{"formula": "tetragonal intermetallic Ti2FePd9", "sg": "P4/mmm, #123", "xc": "HSE06", "E_f [eV/atom]": -0.65}
{"formula": "TmMn6GaGe5", "sg": "P6mm", "xc": "PBE", "E_f [eV/atom]": -0.28}
{"formula": "hexagonal intermetallic FePdNi", "sg": "P-6m2, #187", "xc": "RPA@PBEsol", "remark": "doubtful: it includes the strain energy of another functional's geometry", "E_f [eV/atom]": -0.07}
{"formula": "hexagonal intermetallic Ti3Co2Al3", "sg": "P-62m, #189", "xc": "optB88-vdW", "E_f [eV/atom]": -0.50}
{"formula": "tetragonal cesium copper carbide (CsCuC2)", "sg": "P4/mmm, #123", "xc": "PBEsol", "E_f [eV/atom]": 0.37}
{"formula": "hexagonal lanthanum copper lead selenide (La3CuPbSe7)", "sg": "P6_3, #173", "xc": "AM05", "remark": "doubtful: it includes the strain energy of another functional's geometry", "E_f [eV/atom]": -1.35}
{"formula": "tetragonal lead tin zinc selenide (Pb2SnZnSe4)", "sg": "P4/mmm, #123", "xc": "HSE06", "remark": "doubtful: it includes the strain energy of another functional's geometry", "E_f [eV/atom]": -0.46}
{"formula": "orthorhombic O1 S1 Zr1", "sg": "Pnma, #62", "xc": "rVV10", "E_f [eV/atom]": -2.60}
{"formula": "orthorhombic intermetallic PtPd3", "sg": "Cmmm, #65", "xc": "PET-OMat-S (machine-learned potential)", "E_f [eV/atom]": -0.04}
{"formula": "NbNi2Rh3Al2", "sg": "P3m1", "xc": "PET-OMat-S (machine-learned potential)", "E_f [eV/atom]": -0.46}
{"formula": "tetragonal intermetallic CaAu3Ga", "sg": "I4mm, #107", "xc": "MACE-MPA-0 (machine-learned potential)", "E_f [eV/atom]": -0.52}
{"formula": "tetragonal intermetallic Mn5CoZn4", "sg": "P4/mmm, #123", "xc": "PET-OMat-S (machine-learned potential)", "remark": "doubtful: it relaxed to a cell whose proportions differ from the given one's by over 8%", "E_f [eV/atom]": 0.01}
{"formula": "trigonal tin cadmium bromide (Sn2CdBr6)", "sg": "P-31m, #162", "xc": "mBEEF", "remark": "doubtful: it includes the strain energy of another functional's geometry", "E_f [eV/atom]": -0.91}
{"formula": "Sr2IrO4", "sg": "I4/mmm", "xc": "HSE06", "E_f [eV/atom]": -1.97}
{"formula": "tetragonal intermetallic UPd2Sn2", "sg": "I4/mmm, #139", "xc": "MACE-MPA-0 (machine-learned potential)", "remark": "doubtful: it relaxed to a cell whose proportions differ from the given one's by over 8%", "E_f [eV/atom]": -0.30}
{"formula": "cubic hafnium aluminum gallium nitride (Hf6AlGaN)", "sg": "F-43m, #216", "xc": "LAK", "remark": "doubtful: it includes the strain energy of another functional's geometry", "E_f [eV/atom]": -0.54}
{"formula": "tetragonal vanadium iridium silicide (V5IrSi2)", "sg": "P-4m2, #115", "xc": "r2SCAN-L", "remark": "doubtful: it includes the strain energy of another functional's geometry", "E_f [eV/atom]": -0.56}
{"formula": "orthorhombic intermetallic Lu2ZnNi2", "sg": "Immm, #71", "xc": "MACE-MPA-0 (machine-learned potential)", "E_f [eV/atom]": -0.52}
{"formula": "orthorhombic calcium lanthanum telluride (CaLa3Te4)", "sg": "Cmmm, #65", "xc": "AM05", "remark": "doubtful: it includes the strain energy of another functional's geometry", "E_f [eV/atom]": -1.57}
{"formula": "trigonal titanium niobium carbide (TiNbC)", "sg": "P3m1, #156", "case": "P3m1-ordered, unlike-pair fraction 25%", "xc": "SOGGA11", "E_f [eV/atom]": -0.74}
{"formula": "triclinic As1 Ca1 P2", "sg": "P-1, #2", "xc": "PET-OMAD-S (machine-learned potential)", "E_f [eV/atom]": -0.60}
{"formula": "Ir3PtAl4", "sg": "P2/m", "xc": "PBEsol", "E_f [eV/atom]": -0.83}
{"formula": "orthorhombic intermetallic TaPt6Pb", "sg": "Amm2, #38", "xc": "PET-OMat-S (machine-learned potential)", "E_f [eV/atom]": -0.39}
{"formula": "rhombohedral Al1 In4 N1 Sb4", "sg": "R3m, #160", "xc": "r2SCAN", "E_f [eV/atom]": -0.07}
{"formula": "tetragonal strontium gold copper germanide (SrAuCuGe2)", "sg": "I-4m2, #119", "xc": "MACE-MPA-0 (machine-learned potential)", "E_f [eV/atom]": -0.42}
{"formula": "rhombohedral ruthenium zirconium niobium nitride (RuZrNbN2)", "sg": "R3m, #160", "xc": "r2SCAN", "E_f [eV/atom]": -0.90}
{"formula": "hexagonal intermetallic Mg3RuPd2Pb3", "sg": "P-62m, #189", "xc": "PET-OMAD-S (machine-learned potential)", "E_f [eV/atom]": -0.22}
{"formula": "CsKPH5", "sg": "Cm", "xc": "HSE06", "E_f [eV/atom]": -0.07}
{"formula": "trigonal tantalum tungsten tin sulfide (TaW2SnS8)", "sg": "P3m1, #156", "xc": "r2SCAN+D3(BJ)", "E_f [eV/atom]": -0.80}
{"formula": "rhombohedral lanthanum titanium nickel oxide (La2TiNiO6)", "sg": "R-3, #148", "xc": "PBEsol", "E_f [eV/atom]": -2.96}
{"formula": "orthorhombic Cu2 Ge1 Se1 Te2", "sg": "Cmc2_1, #36", "xc": "SevenNet-0 (machine-learned potential)", "E_f [eV/atom]": -0.16}
{"formula": "tetragonal intermetallic Hf2Ir2Zn", "sg": "P4/mbm, #127", "xc": "PBEsol", "E_f [eV/atom]": -0.64}